Compound	Symmetry	Theory	Result
Ga2Cu2Ba3	C2/m	r²SCAN	average net Bader charge per Ba atom 1.12 e; average net Bader charge per Cu atom -0.71 e; average net Bader charge per Ga atom -0.97 e
MnLi4Br6F	F-43m	r2SCAN+U+rVV10	average net Bader charge per Li atom 0.90 e; average net Bader charge per Mn atom 1.43 e; average net Bader charge per Br atom -0.68 e; average net Bader charge per F atom -0.93 e
NaLi2AsS4	I-42m	r²SCAN	electric field gradient V_zz at Na 0.58 ×10²¹ V/m²; Na quadrupolar asymmetry parameter η_Q 0.00; modulus of the sodium nuclear quadrupole coupling e²Qq/h 1.46 MHz; max. NQR freq. (Na) 0.731 MHz; electric field gradient V_zz at Li 0.123 ×10²¹ V/m²; Li quadrupolar asymmetry parameter η_Q 0.00
double perovskite IrCeSr2O6	-	r²SCAN	imaginary part of the dielectric constant due to interband transitions at 3 eV 2.5; imaginary part of the dielectric constant due to interband transitions at 5 eV 2.6
Ta3Mo4Cr	P4/mmm	r²SCAN	imaginary part of the dielectric constant due to interband transitions at 0.5 eV 60; imaginary part of the dielectric constant due to interband transitions at 0.75 eV 34; imaginary part of the dielectric constant due to interband transitions at 1 eV 33; imaginary part of the dielectric constant due to interband transitions at 1.25 eV 34; imaginary part of the dielectric constant due to interband transitions at 1.5 eV 34; imaginary part of the dielectric constant due to interband transitions at 2 eV 26
BiAgPd4	C2/m	r²SCAN	atomic volume 16.8 Å³/atom
WLa6O12	R-3	r²SCAN	occupation n_2p per O atom 4.8; occupied O 2p band centre relative to the VBM -1.46 eV
CuCaGe2O6	P21/c	r²SCAN	dE_g/dP 15.9 meV/GPa; computed band gap volume deformation potential -1.70 eV; computed direct-gap volume deformation potential a_V -1.68 eV; slope of ln(magnetic moment) vs. ln(volume) -0.09; bulk modulus 107 GPa
SrCu2Au3	P6/mmm	r²SCAN	compression modulus 100 GPa
RhCuZnGa	Pmmm	r²SCAN	Drude plasma frequency 6.12 eV; RMS Fermi velocity 6.14 ×10⁵ m/s; interconnect figure of merit ρλ 8.78 ×10⁻¹⁶ Ω m²; smallest principal plasma frequency 5.66 eV; maximum Drude plasma frequency 6.67 eV; ρ × λ (best axis) 8.03 ×10⁻¹⁶ Ω m²
BiTl3Te	P21/m	r2SCAN+rVV10	partial DOS of Tl 6s states at E_F per eV and Tl atom 0.008; partial DOS of Tl 6p states at E_F per eV and Tl atom 0.051; partial DOS of Bi 6s states at E_F per eV and Bi atom 0.015; partial DOS of Bi 6p states at E_F per eV and Bi atom 0.068; partial DOS of Te 5s states at E_F per eV and Te atom 0.011; partial DOS of Te 5p states at E_F per eV and Te atom 0.023
FeAgO3	R-3	HSE	magnitude of the largest Fe magnetic moment within atomic spheres 3.84 μ_B; magnitude of the largest Ag magnetic moment within atomic spheres 0.66 μ_B; magnitude of the largest O magnetic moment within atomic spheres 0.18 μ_B
AlAu2BaSe4	I222	r2SCAN+rVV10	partial DOS of Ba 5d states at E_F per eV and Ba atom 0.035; partial DOS of Au 5d states at E_F per eV and Au atom 0.32; partial DOS of Al 3p states at E_F per eV and Al atom 0.039; partial DOS of Se 4p states at E_F per eV and Se atom 0.34
La3Ru2B2N3	I4/mmm	r²SCAN	imaginary part of the dielectric constant due to interband transitions at 0.5 eV 26; imaginary part of the dielectric constant due to interband transitions at 0.75 eV 26; imaginary part of the dielectric constant due to interband transitions at 1 eV 16; imaginary part of the dielectric constant due to interband transitions at 1.25 eV 8.1; imaginary part of the dielectric constant due to interband transitions at 1.5 eV 8.7; imaginary part of the dielectric constant due to interband transitions at 2 eV 10
C8H20N22O6	P-1	r2SCAN+rVV10	energy separation ΔE to the next valence band 0.28 eV
ZnPdTi	I4mm	r²SCAN	real dielectric function ε_1(633 nm) 0.98; imaginary part of the dielectric function at 633 nm 20
In2Ca5Si2	Cmce	r²SCAN	worst-axis ρ_0λ 64.2 ×10⁻¹⁶ Ω m²
C8H10Br3Cu2NO2	P-1	r2SCAN + SOC	valence-band spin splitting 0.00 meV; valence-band spin-splitting coefficient α 0.00 eV Å; spin splitting Δ_CB 0.00 meV; conduction band spin splitting parameter α_c 0.00 eV Å
ScHfSnC	P63mc	r²SCAN	average atomic basin volume of scandium from Bader analysis 10.9 Å3; average atomic basin volume of hafnium from Bader analysis 13.8 Å3; average atomic basin volume of tin from Bader analysis 30.1 Å3; average atomic basin volume of carbon from Bader analysis 16.1 Å3
Ba2SrNp3N8	R3m	r²SCAN	in-plane (ab) electron effective mass 3.1 m_e; m_e*[001] 34 m_e
Pb3B3O10N	Pnma	r²SCAN	E_form -1.74 eV atom⁻¹
Hf5BN4	I4/m	r²SCAN	modulus of the nitrogen nuclear quadrupole coupling e²Qq/h 0.303 MHz; max. NQR freq. (N) 0.253 MHz
IrPdCaO6	P-31c	r²SCAN	modulus of the oxygen nuclear quadrupole coupling e²Qq/h 5.29 MHz; max. NQR freq. (O) 1.46 MHz
AlMo2Sc	P4mm	r²SCAN	partial DOS of Sc 3d states at E_F per eV and Sc atom 0.27; partial DOS of Mo 4d states at E_F per eV and Mo atom 0.39; partial DOS of Al 3p states at E_F per eV and Al atom 0.13
ZrTaGe2Sb2	P4mm	r²SCAN	modulus of the tantalum nuclear quadrupole coupling e²Qq/h 1345 MHz; max. NQR freq. (Ta) 288 MHz; electric field gradient V_zz at Ge -15.3 ×10²¹ V/m²; Ge quadrupolar asymmetry parameter η_Q 0.03; modulus of the germanium nuclear quadrupole coupling e²Qq/h 72.4 MHz; max. NQR freq. (Ge) 12.1 MHz
Zr3Te4	C2/m	r2SCAN+rVV10	nearest-neighbour bond length d(Zr–Te) 2.88 angstrom
strontium tantalum oxynitride (SrTaO2N)	Pmn21	r²SCAN	bulk modulus divided by modulus of rigidity 1.62; longitudinal acoustic velocity 6.02 km s⁻¹; speed of sound (transverse waves) 3.50 km s⁻¹; Debye-averaged speed of sound 3.89 km s⁻¹; Debye characteristic temperature 490 K; glass limit of κ_lat 1.3 W/(m K)
PbBa3Br4F4	P4mm	r2SCAN + SOC	valence-band spin splitting 110 meV; spin splitting Δ_CB 280 meV; conduction band spin splitting parameter α_c 1.2 eV Å
ZnCo2Nb2	P4/mbm	r²SCAN	compression modulus 174 GPa
Mg2ZnSb2	P3m1	r2SCAN shifted to the HSE06 gap	n(0) 3.75; optical permittivity ε_opt 14.1; n at 589 nm 4.74; static electronic birefringence 0.166; birefringence Δn at 589 nm 0.421; energy at which direct absorption first reaches 1 per micrometre 1.39 eV
Pt6NiFe2	Fmmm	r²SCAN	nearest-neighbour bond length d(Fe–Pt) 2.58 angstrom; nearest-neighbour bond length d(Ni–Pt) 2.62 angstrom
In4CuZr5	P4/mmm	r²SCAN	Fermi-level density of states 0.57 per eV per atom